[r²SCAN on HSE06 geometries] Si, Si_i defect, charge -1, spin 1/2, about C2v symmetry, nucleus: Si with 4 Si at 2.35 to 2.36 Å, 5.99 Å from the atom with the most spin, mean of 4 alike (remark: probably depends on the cell's size; sensitive to the k-mesh; the isotropic part lacks core polarization): isotropic ²⁹Si hyperfine coupling a = -8.27 MHz, axial ²⁹Si hyperfine coupling b (A∥ = a + 2b) = 0.11 MHz